DFT results

InGa₃Al₂P₆ (No. 8) by DFT-PBEsol => formation enthalpy -0.4 eV per atom
TaNbAsP (No. 8) by DFT-PBEsol => formation enthalpy -0.9 eV per atom
Mg₂Y₆GaSi₃ (No. 107) by DFT (r2SCAN) => formation enthalpy -0.4 eV per atom
Pd4GeSi (P4/mmm) by DFT (r2SCAN) => formation enthalpy -0.5 eV per atom
NaLiScMnSe₄ (No. 10) by DFT (LDA) (remark: doubtful: it includes the strain energy of another functional's geometry) => formation enthalpy -1.1 eV per atom
TiPt₃ (No. 139) by rMS-RPBEl => formation enthalpy -0.9 eV per atom
HfZrCS (R3m) by RPA@r²SCAN (remark: doubtful: it includes the strain energy of another functional's geometry) => formation enthalpy -1.5 eV per atom
HfZrN (No. 156) by hybrid DFT (HSE06) => formation enthalpy -1.3 eV per atom
LaRu₂Si₂B (No. 123) by SCAN => formation enthalpy -0.7 eV per atom
MgZnHgCl₆ (No. 8) by PET-MAD-S 1.6+D3(BJ) (machine-learned potential) => formation enthalpy -1.5 eV per atom
MgYNiCu (No. 216) by DFT (r2SCAN) => formation enthalpy -0.2 eV per atom
Hf₂SSeTe₂ (No. 6) by r²SCAN+D3(BJ) => formation enthalpy -1.3 eV per atom
Fr₂TlInI₃Br (No. 6) by DFT-PBEsol => formation enthalpy -1.1 eV per atom
CsKRb2Mg4As4 (I4mm) by r²SCAN+D3(BJ)-ATM+SOC => formation enthalpy -0.8 eV per atom
TeOBr2I2 (C2/m) by r²SCAN+rVV10 => formation enthalpy -0.4 eV per atom
TiTa₂Ir (No. 131) by hybrid DFT (HSE06) (remark: doubtful: it includes the strain energy of another functional's geometry) => formation enthalpy -0.6 eV per atom